Calculated properties

Calculations on C on O's site next to Ca on Hf's site in monoclinic HfO2 (P21/c) (charge -1, at a 3-fold site of O, C1 symmetry) with HSE06 at r2SCAN's lattice yield a carbon–oxygen bond distance in the defect center of 1.461 Å.
With r2SCAN+rVV10, we obtain for a C atom (in C6H5CoO; bonded to O and Co, and to 3 Ir of the surface) of reacted CoCp(CO)2 (split into C6H5CoO (on Ir) and CO (on Ir)) on Ir(111) slab with a p(2×2) array of O adatoms in threefold fcc positions (¼ monolayer) (adsorbed at an areal density of 0.98/nm²) (remark: other products may be lower) a bond distance R(C–O) of 1.24 Å, a bond distance R(C–Co) of 1.80 Å, a length of the shortest bond from carbon to surface iridium of 2.09 Å, a longest C–Ir bond length to the surface of 2.40 Å and a height h above the top non-H atom of the adsorbate-free slab of 0.4 Å.
Calculations on C on the O site paired with La on the Al site in α-Al₂O₃ (defect charge 0, C1 point symmetry) with RPBE at r2SCAN's lattice yield a carbon–oxygen bond distance in the defect center of 1.712 Å.